Calculated properties

Task: estimate the HSE06 result for RuAsTe [P21/c].
Answer: calculated lowest direct band-gap energy E_dir 1.908 eV

Task: estimate the HSE06 result for Mg₅SSeTe₃ [R3m] (ε_[0001] = -0.8%, uniaxial).
Answer: calculated lowest direct band-gap energy E_dir 2.564 eV

Task: estimate the mBJ result for Al₃B₂Sb₅ [Imm2].
Answer: calculated lowest direct band-gap energy E_dir 0.831 eV

Task: estimate the DSH result for TiGeSi₂O₈ [Immm] ((001) in-plane biaxial strain of -1.6%).
Answer: calculated lowest direct band-gap energy E_dir 5.047 eV

Q: What does GW (G0W0@HSE06) give for BiAsO₄ [I4₁/a]?
A: The calculated lowest direct band-gap energy E_dir is 5.315 eV.

Q: What does PBE0 give for CaClI [C2/m] (under 1 GPa pressure)?
A: The calculated lowest direct band-gap energy E_dir is 6.202 eV.

Q: What does GW (G0W0@PBEsol) give for TlCdRhCl₆ [P312] (under biaxial strain of +1% in the (10-10) plane, other dimensions fixed)?
A: The calculated lowest direct band-gap energy E_dir is 3.358 eV.

Task: estimate the PBE0 result for YGaAl₃N₅ [Imm2] ((100) in-plane biaxial strain of +1.5%).
Answer: calculated lowest direct band-gap energy E_dir 3.905 eV

Q: What does GLLB-SC give for SnO [Pmn2₁] (strained +2.4% in shear between [100] and [001])?
A: The calculated lowest direct band-gap energy E_dir is 3.126 eV.
In the lab, unstrained SnO (P4/nmm) shows a smallest direct gap of 2.5 eV.

Q: What does sX-LDA give for β-BeO?
A: The calculated lowest direct band-gap energy E_dir is 8.910 eV.
Measurements on BeO (P63mc) find a band gap of 10.59 eV (ground-state structure, not zinc-blende).

Q: What does LDA (VWN) give for CdI2-type SiS₂?
A: The calculated lowest direct band-gap energy E_dir is 1.831 eV.

Q: What does r²SCAN give for ordered In₀.₈Al₀.₂N [R3m]?
A: The calculated lowest direct band-gap energy E_dir is 0.299 eV.

Q: What does r²SCAN give for ordered In₀.₂₅Al₀.₇₅P [Amm2] (keeping the InAl₃As₄ lattice)?
A: The calculated lowest direct band-gap energy E_dir is 1.911 eV.

Task: estimate the HSE06 result for Cs2PtF4Cl2 [I4/mmm] (+2% uniaxial strain along [001]).
Answer: calculated lowest direct band-gap energy E_dir 3.638 eV

Q: What does N12-SX give for In₃AlAs₃Sb [Pmm2] (under 1.5 GPa pressure)?
A: The calculated lowest direct band-gap energy E_dir is 0.744 eV.

Task: estimate the HSE06 result for Rb2P2SO5 [Imm2] (on the lattice of Cs2P2SO5).
Answer: calculated lowest direct band-gap energy E_dir 5.359 eV